Calculated properties

r2SCAN predicts that an O atom (bonded to 2 In and 1 Zn; 2.55 Å from the defect) at an O vacancy (charge +2; the missing O was bonded to 2 In and 1 Zn; nearest metals Zn at 2.2 Å, In at 2.3 Å, In at 2.4 Å, Zn at 2.7 Å and In at 3.0 Å) in amorphous 3:1:2 indium-gallium-zinc oxide (remark: not checked against measurements; a learned potential made the glass; includes a lasting rearrangement of the glass; without the cell's charged background, about 0.2 eV higher per unit of positive charge; with the core hole its sign may differ) has an O 1s binding energy shift without final-state effects, relative to the O average in the defect-free film of -0.07 eV and an O 1s binding energy shift in the initial-state approximation, relative to the same atom without the defect of 0.14 eV.
r2SCAN predicts that an O atom (bonded to 3 In and 1 Ga; to 2 In and 1 Ga without the defect; 2.89 Å from the defect) at interstitial H (charge -1; as a hydroxyl; nearest metals In at 2.5 Å, In at 2.5 Å, Ga at 2.5 Å, Ga at 2.6 Å and In at 2.6 Å) in indium gallium oxide (amorphous, 1 In per 2 Ga) (remark: not checked against measurements; a learned potential made the glass; metals trap two of the electrons, and in HSE06 such forms are almost never as stable as charge +1; without the cell's charged background, about 0.2 eV higher per unit of positive charge; with the core hole its sign may differ) has an O 1s binding energy shift without final-state effects, relative to the O average in the defect-free film of -0.54 eV and an O 1s binding energy shift in the initial-state approximation, relative to the same atom without the defect of 0.09 eV.
r2SCAN predicts that an O atom (bonded to 4 In; 2.75 Å from the defect) at an O vacancy holding two H (charge 0; as two H on metals; the missing O was bonded to 4 In; nearest metals In at 2.1 Å, In at 2.2 Å, In at 2.4 Å, In at 2.9 Å and In at 3.9 Å) in In2O3 in the amorphous state (remark: not checked against measurements; a learned potential made the glass; with the core hole its sign may differ) has an O 1s binding energy shift without final-state effects, relative to the O average in the defect-free film of 0.82 eV and an O 1s binding energy shift in the initial-state approximation, relative to the same atom without the defect of 0.37 eV.
r2SCAN gives an O atom (bonded to 2 In and 2 Zn; 3.50 Å from the defect) at an O vacancy (charge +2; the missing O was bonded to 1 In, 1 Ga and 2 Zn; nearest metals Zn at 1.9 Å, Ga at 2.0 Å, Zn at 2.4 Å, In at 2.5 Å and Ga at 3.2 Å) in amorphous InGaZnO4 (remark: not checked against measurements; a learned potential made the glass; without the cell's charged background, about 0.2 eV higher per unit of positive charge; with the core hole its sign may differ) an O 1s binding energy shift without final-state effects, relative to the O average in the defect-free film of -0.51 eV and an O 1s binding energy shift in the initial-state approximation, relative to the same atom without the defect of -0.23 eV.
r2SCAN gives an O atom (bonded to 2 Ga and 1 Zn; 3.24 Å from the defect) at interstitial H (charge -1; as H on metal; nearest metals Zn at 1.7 Å, Zn at 1.7 Å, Ga at 2.6 Å, Ga at 3.0 Å and Zn at 3.4 Å) in amorphous Ga-Zn oxide (Ga:Zn = 1:1) (remark: not checked against measurements; a learned potential made the glass; the structure isn't a minimum in HSE06; usually not the lowest form at this charge; without the cell's charged background, about 0.2 eV higher per unit of positive charge; with the core hole its sign may differ) an O 1s binding energy shift without final-state effects, relative to the O average in the defect-free film of -0.26 eV and an O 1s binding energy shift in the initial-state approximation, relative to the same atom without the defect of 0.04 eV.
r2SCAN gives an O atom (bonded to 3 Ga; 2.89 Å from the defect) at an O vacancy holding two H (charge +2; as one H on metal and a hydroxyl; the missing O was bonded to 1 In and 2 Ga; nearest metals Ga at 1.8 Å, Ga at 1.9 Å, In at 2.3 Å, Ga at 3.1 Å and Ga at 3.3 Å) in indium gallium oxide (amorphous, 1 In per 5 Ga) (remark: not checked against measurements; a learned potential made the glass; without the cell's charged background, about 0.2 eV higher per unit of positive charge; with the core hole its sign may differ) an O 1s binding energy shift without final-state effects, relative to the O average in the defect-free film of 0.24 eV and an O 1s binding energy shift in the initial-state approximation, relative to the same atom without the defect of 0.17 eV.
r2SCAN gives an O atom (bonded to 1 Ga and 3 Zn; 3.92 Å from the defect) at interstitial H (charge -1; as a hydroxyl; nearest metals Zn at 2.5 Å, Zn at 2.6 Å, Zn at 2.7 Å, Zn at 2.8 Å and Zn at 2.9 Å) in gallium zinc oxide (amorphous, 1 Ga per 5 Zn) (remark: not checked against measurements; a learned potential made the glass; metals trap two of the electrons, and in HSE06 such forms are almost never as stable as charge +1; includes a lasting rearrangement of the glass; without the cell's charged background, about 0.2 eV higher per unit of positive charge; with the core hole its sign may differ) an O 1s binding energy shift without final-state effects, relative to the O average in the defect-free film of -0.28 eV and an O 1s binding energy shift in the initial-state approximation, relative to the same atom without the defect of -0.19 eV.
r2SCAN predicts that an O atom (neighbours Ga at 1.87 Å (which has 4 O), Ga at 2.00 Å (5 O), In at 2.11 Å (4 O), In at 2.56 Å (5 O)) in indium gallium oxide (amorphous, 1 In per 1 Ga) (no defects, quench #5) (remark: not checked against measurements; a learned potential made the glass) has an O 1s binding energy shift without final-state effects, relative to the O average in the defect-free film of 0.47 eV.
r2SCAN predicts that an O atom (bonded to 2 In and 2 Zn; 2.52 Å from the defect) at an O vacancy (charge +2; the missing O was bonded to 2 In and 2 Zn; nearest metals In at 2.2 Å, Zn at 2.2 Å, In at 2.3 Å, Zn at 2.8 Å and Zn at 3.4 Å) in amorphous In-Zn oxide (In:Zn = 1:2) (remark: not checked against measurements; a learned potential made the glass; without the cell's charged background, about 0.2 eV higher per unit of positive charge; with the core hole its sign may differ) has an O 1s binding energy shift without final-state effects, relative to the O average in the defect-free film of -0.09 eV and an O 1s binding energy shift in the initial-state approximation, relative to the same atom without the defect of -0.12 eV.
r2SCAN gives an O atom (bonded to 3 In and 1 Zn; 3.06 Å from the defect) at interstitial H (charge -1; as H on metal; nearest metals In at 1.8 Å, In at 1.8 Å, In at 3.2 Å, In at 3.5 Å and In at 3.6 Å) in indium zinc oxide (amorphous, 2 In per 1 Zn) (remark: not checked against measurements; a learned potential made the glass; usually not the lowest form at this charge; includes a lasting rearrangement of the glass; without the cell's charged background, about 0.2 eV higher per unit of positive charge; with the core hole its sign may differ) an O 1s binding energy shift without final-state effects, relative to the O average in the defect-free film of -0.15 eV and an O 1s binding energy shift in the initial-state approximation, relative to the same atom without the defect of -0.22 eV.
r2SCAN predicts that an O atom (bonded to 1 In and 3 Zn; 2.41 Å from the defect) at interstitial H (charge -1; as H on metal; nearest metals Zn at 1.6 Å, Zn at 1.7 Å, In at 3.0 Å, Zn at 3.0 Å and In at 3.1 Å) in indium zinc oxide (amorphous, 1 In per 3 Zn) (remark: not checked against measurements; a learned potential made the glass; the structure isn't a minimum in HSE06; usually not the lowest form at this charge; without the cell's charged background, about 0.2 eV higher per unit of positive charge; with the core hole its sign may differ) has an O 1s binding energy shift without final-state effects, relative to the O average in the defect-free film of -0.37 eV and an O 1s binding energy shift in the initial-state approximation, relative to the same atom without the defect of -0.32 eV.
r2SCAN gives an O atom (bonded to 3 Ga; 3.88 Å from the defect) at an O vacancy (charge +2; the missing O was bonded to 2 Ga and 1 Zn; nearest metals Zn at 1.8 Å, Ga at 2.1 Å, Ga at 2.6 Å, Zn at 3.0 Å and Ga at 3.3 Å) in gallium zinc oxide (amorphous, 2 Ga per 1 Zn) (remark: not checked against measurements; a learned potential made the glass; without the cell's charged background, about 0.2 eV higher per unit of positive charge; with the core hole its sign may differ) an O 1s binding energy shift without final-state effects, relative to the O average in the defect-free film of 0.52 eV and an O 1s binding energy shift in the initial-state approximation, relative to the same atom without the defect of 0.17 eV.
r2SCAN gives an O atom (bonded to 3 In and 1 Ga; 3.65 Å from the defect) at an O vacancy (charge +2; the missing O was bonded to 4 In; nearest metals In at 2.3 Å, In at 2.4 Å, In at 2.5 Å, In at 2.8 Å and In at 3.0 Å) in indium gallium oxide (amorphous, 2 In per 1 Ga) (remark: not checked against measurements; a learned potential made the glass; without the cell's charged background, about 0.2 eV higher per unit of positive charge; with the core hole its sign may differ) an O 1s binding energy shift without final-state effects, relative to the O average in the defect-free film of 0.09 eV and an O 1s binding energy shift in the initial-state approximation, relative to the same atom without the defect of -0.03 eV.
r2SCAN gives an O atom (bonded to 3 In; 2.82 Å from the defect) at interstitial H (charge -1; as a hydroxyl; nearest metals In at 2.5 Å, In at 2.5 Å, Zn at 2.5 Å, In at 2.8 Å and In at 3.0 Å) in amorphous 4:1:1 indium-gallium-zinc oxide (remark: not checked against measurements; a learned potential made the glass; metals trap two of the electrons, and in HSE06 such forms are almost never as stable as charge +1; includes a lasting rearrangement of the glass; without the cell's charged background, about 0.2 eV higher per unit of positive charge; with the core hole its sign may differ) an O 1s binding energy shift without final-state effects, relative to the O average in the defect-free film of -0.64 eV and an O 1s binding energy shift in the initial-state approximation, relative to the same atom without the defect of 0.17 eV.
r2SCAN predicts that an O atom (bonded to 4 In; 3.80 Å from the defect) at two interstitial H from a split H2 (charge 0; as one H on metal and a hydroxyl; the metals nearest to either H are In at 1.9 Å, In at 2.0 Å, In at 2.5 Å, In at 2.6 Å and In at 2.7 Å) in amorphous 10:1:1 indium-gallium-zinc oxide (remark: not checked against measurements; a learned potential made the glass; with the core hole its sign may differ) has an O 1s binding energy shift without final-state effects, relative to the O average in the defect-free film of -0.11 eV and an O 1s binding energy shift in the initial-state approximation, relative to the same atom without the defect of 0.14 eV.
r2SCAN predicts that an O atom (bonded to 1 In and 2 Ga; 2.86 Å from the defect) at an O vacancy (charge +2; the missing O was bonded to 2 In and 2 Ga; nearest metals Ga at 2.2 Å, In at 2.4 Å, In at 2.5 Å, Ga at 3.0 Å and Ga at 3.3 Å) in amorphous In-Ga-Zn oxide (In:Ga:Zn = 2:3:1) (remark: not checked against measurements; a learned potential made the glass; without the cell's charged background, about 0.2 eV higher per unit of positive charge; with the core hole its sign may differ) has an O 1s binding energy shift without final-state effects, relative to the O average in the defect-free film of 0.10 eV and an O 1s binding energy shift in the initial-state approximation, relative to the same atom without the defect of 0.20 eV.